Computed values

| compound | symmetry | case | theory | remark | result |
|---|---|---|---|---|---|
| CeAgP4O12 | P21/c | - | r²SCAN+U | the magnetic order is undecided | magnetic moment 0.1 Bohr magnetons per atom |
| monoclinic Ga3V(NO2)4(NO3)16 | C2 | - | r²SCAN+rVV10 | - | formation energy from the elements -0.5 eV per atom |
| brownmillerite Sr2ScGaO5 | - | - | HSE06 | - | HSE06 Fermi surface complexity factor for electrons 1; me* (HSE06, lightest direction) 0.40 mₑ; HSE06 electron effective mass along the heaviest direction 0.54 mₑ; HSE06 minimum direct CB1–CB2 splitting near the CBM 1.09 eV; assured HSE06 conduction-band complexity factor 1; assured HSE06 electron DOS effective mass 0.46 mₑ |
| hexagonal Ru7B3 | P63mc | temperature: 1600 | PET-MAD | - | CTE anisotropy Δα (max − min over a, b and c) between 300 K and 1600 K, from MD using a universal MLIP 2.3 ×10⁻⁶ K⁻¹ |
| rhombohedral PbNb2O6 | R3m | (10-11) surface | r2SCAN | - | surface formation energy 0.9 J/m^2 |
| Ta2BS | P63/mmc | - | r²SCAN+rVV10 | - | magnetic moment 0.0 Bohr magnetons per atom |
| trigonal SrMg2Cl6 | P-31m | - | r²SCAN+rVV10 | - | formation energy from the elements -2.4 eV per atom |
| orthorhombic Eu2GaSi | Amm2 | - | r²SCAN+rVV10 | - | magnetic moment 0.0 Bohr magnetons per atom |
| triclinic YMo2Fe5Co5 | P-1 | - | r2SCAN | - | magnetic moment 1.5 Bohr magnetons per atom |
| rhombohedral TlZn3GaO6 | R3m | - | r2SCAN | - | shear modulus 46 GPa; elastic modulus 127 GPa |
| orthorhombic NaAg7Cr8Zr8S32 | Fmm2 | - | r2SCAN | - | magnetic moment 0.0 Bohr magnetons per atom |
| ScCl | R-3m | - | rev-vdW-DF2 | - | isolated-layer ionization energy IE (work function if metallic) 4.59 eV; vacuum potential step across an isolated monolayer 0.00 eV; calculated bandgap difference ΔEg (isolated layer minus bulk crystal) 0.00 eV; total magnetic moment per area of an isolated single layer 14.5 μB per nm²; E_exfol 15.4 meV Å⁻² |
| tetragonal CuCd2BSe4 | I-42m | - | r²SCAN+rVV10 | - | magnetic moment 0.0 Bohr magnetons per atom |
| tetragonal Ti2MoB2 | P4/mbm | - | r2SCAN | - | atomic volume 11 Å³/atom |
| tetragonal Nb54N | P4/mmm | non-spin-polarized | r2SCAN | - | atomic volume 18 Å³/atom |
| monoclinic Ca16AuSi7O32 | Cm | - | HSEsol | - | ρ_calc 3.37 g cm⁻³; E_hull (compound itself excluded from the hull) 62 meV per atom |